Simulation summary

α-quartz SiO2 (P3221), P on Si's site next to P on Si's site, charge +1, spin 1/2, about C1 symmetry, nucleus: Si with 4 O at 1.60 to 1.64 Å, 3.01 Å from the atom with the most spin by DD-PBE0 on HSE06 geometries (remark: this charge is never the stable one) -> net unpaired spin inside the atomic Voronoi polyhedron 0.002 electrons
gaseous CBr2I, name: dibromoiodomethyl radical by ωB97X-D3(BJ) -> harmonic frequency 1 of 6 (lowest to highest) 136 cm⁻¹, harmonic frequency 2 of 6 (lowest to highest) 148 cm⁻¹, harmonic frequency 3 of 6 (lowest to highest) 170 cm⁻¹, harmonic frequency 4 of 6 (lowest to highest) 282 cm⁻¹, harmonic frequency 5 of 6 (lowest to highest) 818 cm⁻¹, harmonic frequency 6 of 6 (lowest to highest) 837 cm⁻¹
the reaction CH3CCN(CH3)CH3* → N(CH3)2* + CH3CC* on Al/Ni-terminated NiAl(110) by rev-vdW-DF2 -> length of the breaking C-N bond in the transition state 2.24 Å, magnitude of the imaginary frequency at the transition state in the rigid-slab approximation 147 cm⁻¹, q_Bader(ads) at the TS -1.68 e, zero-point energy contribution to the forward activation barrier -0.10 eV
a-GaZnO (Ga:Zn = 1:2), Ga atom (bonded to 4 O; 3.61 Å from the defect) at an O vacancy holding one H (charge +1; as H on metal; the missing O was bonded to 2 Ga and 2 Zn; nearest metals Ga at 1.7 Å, Zn at 2.5 Å, Zn at 2.7 Å, Zn at 3.4 Å and Ga at 3.6 Å) by HSE06 on r2SCAN geometries (remark: such values missed their lab check; a learned potential made the glass; includes a lasting rearrangement of the glass; the sign means little, as η is near 1) -> nuclear quadrupole coupling constant C_Q of ⁷¹Ga -7.5 MHz
Rh (Fm-3m, No. 225), free-standing 0.76 nm thick (100) film, 4 atomic layers, with 6.9 N atoms/nm² adsorbed in an ordered layer on the top face, 300 K, current along [011] by PBEsol on rescaled r2SCAN geometries (remark: not checked against measurements) -> ballistic conductance per unit width at E − EF = -0.2 eV 13.3 G₀/nm, ballistic conductance per unit width at E − EF = -0.1 eV 14.5 G₀/nm, ballistic conductance per unit width at E − EF = +0.1 eV 11.9 G₀/nm, ballistic conductance per unit width at E − EF = +0.2 eV 12.9 G₀/nm
amorphous Ga2O3, O atom (bonded to 3 Ga; 2.95 Å from the defect) at an O vacancy (charge 0; the missing O was bonded to 3 Ga; nearest metals Ga at 1.4 Å, Ga at 1.5 Å, Ga at 2.3 Å, Ga at 3.2 Å and Ga at 3.6 Å) by HSE06 on r2SCAN geometries (remark: such values missed their lab check; a learned potential made the glass; the sign means little, as η is near 1) -> ¹⁷O NMR quadrupolar coupling parameter C_Q 6.06 MHz
bare Ru(0001), reaction Ru(dmpd)2 → C14H21Ru* + H* (by C-H scission; Ru(dmpd)2 = bis(2,4-dimethylpentadienyl)ruthenium), 1.01 nm² cell, gas at 10 Pa by transition-state theory on r2SCAN+rVV10 (remark: this method missed its lab check on sticking probabilities; crowded by its periodic images) -> lg(k_rev/s⁻¹), T = 250 °C 5.2, log10 of the fraction of impinging molecules that react at 250 °C 0.0
fluorinated hexagonal wurtzite (P6_3mc) ZnO(10-10) with 11.9 F/nm², ligand transfer F* + B(CH3)3 → CH3* + BF(CH3)2, which hands CH3 to a top Zn atom (originally bonded to 4 F and 1 O), 1.34 nm² cell by HSE06-D3(BJ)//r2SCAN+rVV10 (remark: r2SCAN+rVV10 missed its lab check on barriers; the surface is metastable, as it has a lower form) -> ΔE‡ relative to the adsorbed state 0.64 eV, energy of the TS referenced to the separated reactants 0.22 eV, activation energy of the reverse reaction, measured from the adsorbed products 0.76 eV, overall energy barrier, desorption included (largest energy rise from any state to any later state) 0.64 eV
(001) surface of hydroxylated monoclinic HfO2, 7.6 bridging OH groups per nm², following adsorption of 3.8 HF per nm², reaction HF(g) → HF(surface, split or whole), 1.05 nm² cell by r2SCAN+rVV10 (remark: not checked against measurements) -> mean energy of reaction for building up this coverage from zero -1.67 eV, coverage-averaged reaction energy, 1.9 nm⁻² → this coverage -1.54 eV
BN (F-43m), H on N's site, charge +1, 1 unpaired electron by DFT-HSE06 (remark: from a small supercell, whose images affect the defect strongly) -> nearest-neighbor H–B distance 1.22 Å, radial force constant of the shortest H–B pair 12.1 eV/Å², 2nd shortest H-B interatomic distance around H 1.93 Å, H–B stretching force constant for the 2nd nearest B atom -0.2 eV/Å², 3rd to 4th shortest H–B interatomic distance 1.96 Å, H–B bond-stretching force constant k (3rd–4th closest B atoms) -0.4 eV/Å²
non-crystalline SiOCN with 11 atom % H (represented by Si40O40N18C10H14), reaction Si-C + HF → Si-F + H-C of one molecule with one Si-C bond, at one 1.98 Å bond picked for a low transition state, with the attacked Si bonded to 2 O, 1 N and 1 C, and the leaving C to 2 H and 2 Si at angles of 97°, 109° and 140° to the bond by rev-vdW-DF2 on r2SCAN+rVV10 geometries (remark: barely checked against measurements; the glass is a bond-switching model; probably about 0.2 eV too low, to judge by coupled cluster on molecules) -> relative TS energy ΔETS (w.r.t. the gas-phase reactant and guest-free glass) 0.72 eV, barrier height from the molecule's lowest-energy configuration adjacent to the bond 1.26 eV
gaseous FeCpH(CO)2⁺, doublet, cation of: dicarbonyl(cyclopentadienyl)hydridoiron by ωB97X-D3(BJ) -> ZPE 3.027 eV
CH3N(C)CH2CCH* fragmentation step giving CH3N(C)CH2C* + CH* on an Ni(111) slab by rev-vdW-DF2 (remark: this method missed its lab check) -> activation energy (Ea) relative to the adsorbed reactant state 1.18 eV
gaseous CoF2(NH2)⁺, sextet, cation of: amidodifluorocobalt by B2GP-PLYP-D3(BJ)//ωB97X-D3(BJ) (remark: the quartet is spin-contaminated, so the true gap may differ much; a ground state's spin is unsure) -> ΔE_elec (quartet − sextet) 0.12 eV
interstitial O in amorphous In-Zn oxide (In:Zn = 5:1), at a site where it rests at charge 0 as a peroxide ion, with O bonded to In at 2.13 Å, In at 2.21 Å, and O bonded to In at 2.14 Å, In at 2.33 Å, In at 2.63 Å, Fermi level at the conduction band minimum, against ½O2 by DFT-r2SCAN (remark: a learned potential made the glass; not checked against measurements, and a related check on crystals missed; one site in one model) -> defect formation energy E^f[X^q] for q = 0 0.63 eV, defect formation energy E^f[X^q] for q = -2 0.28 eV
tetragonal (P42/nmc) Hf0.5Zr0.5O2 co-doped with Al on 12.5% and Ti on 6.25% of the cation sites, with compensating vacancies on 3.12% of the O sites, stress-free, one quasi-random Hf13Zr13Al4Ti2O62 cell by DFT (LDA) (remark: not checked against measurements; the tetragonal cell is distorted, and is tetragonal only on average) -> ⟨ε∞⟩ 5.13